* CaAgAs2 in P4/nmm: SOGGA ΔEf -0.48 eV per atom
* LaB4C4 in P-6m2, No. 187: HSEsol density of states within about 0.2 eV of the Fermi energy 0.298 states/eV per atom
* CrPd3 in I4/mmm: PBEsol+SOC density of states within about 0.2 eV of the Fermi energy 1.320 states/eV per atom, maximum atom-resolved spin moment 2.729 Bohr magnetons, maximum absolute local orbital moment 0.033 Bohr magnetons
* Nb2Pd in P4/nmm, No. 129: r2SCAN+rVV10 atomic volume 16.8 Å³ per atom
* Fe2Co7Pt3 in Cm, No. 8: SevenNet-0 (machine-learned potential) polycrystalline shear modulus in the Voigt-Reuss-Hill approximation 57.45 GPa, isotropic Young's modulus in the Voigt–Reuss–Hill (VRH) scheme 157.3 GPa, Hill-averaged Poisson ratio 0.369, longitudinal wave speed cL in a polycrystal 4.708 km/s, shear sound speed (polycrystalline) 2.143 km/s, Debye temperature ΘD from the average sound velocity 311.8 K
* WNi2Ga in P4/mmm: MACE-MPA-0 (machine-learned potential) softest optical mode frequency at q = 0 (negative if unstable) 100.9 cm⁻¹
* BaScRhO6 in P-31c, No. 163, biaxially strained by -2% in the (0001) plane: r2SCAN (remark: doubtful: the average over energy may be far from the value at the Fermi level itself, and can even change the other way) density of states within about 0.4 eV of the Fermi energy 0.579 states/eV per atom, spin polarization around the Fermi energy 31.49 %
* LaMnO3 in Imma: PBEsol net magnetization 0.75 μB/atom
* Pb6S2SeTe3 in C2/m, No. 12: PBEsol computed E_gap 0.41 eV
* MnTiVO4 in Cm, +0.8% biaxial strain in the (010) plane: MACE-MPA-0 (machine-learned potential) energy difference ΔE with respect to the unstrained lattice 1.102 meV atom⁻¹, average in-plane stress (σxx + σyy)/2 (tensile > 0) 1.923 GPa
* HfFe2Al in Fm-3m, No. 225: HISS net magnetization 0.25 μB/atom
* Ti3Co4 in I4/mmm, No. 139: LDA (VWN) density of states within about 0.2 eV of the Fermi energy 1.409 states/eV per atom, spin polarization around the Fermi energy -56.52 %, maximum atom-resolved spin moment 1.342 Bohr magnetons
* Sc2Pd2Pb in P4/mbm, No. 127, biaxially strained by -1.5% in the (110) plane: HSE06 (remark: doubtful) density of states within about 0.2 eV of the Fermi energy 0.326 states/eV per atom
* CuCoRhF6 in P312, No. 149: PET-OMat-S (machine-learned potential) polycrystalline shear modulus in the Voigt-Reuss-Hill approximation 12.73 GPa, isotropic Young's modulus in the Voigt–Reuss–Hill (VRH) scheme 35.81 GPa, C11 102.0 GPa, C12 65.88 GPa, C13 50.70 GPa, C33 64.31 GPa
* Sr2MoAgO6 in C2/m, No. 12, with the lattice vectors of Ba2MoAgO6: r2SCAN density of states within about 0.2 eV of the Fermi energy 0.459 states/eV per atom
* Ga4AlN3As2 in Cm, No. 8: r2SCAN ΔEf -0.46 eV per atom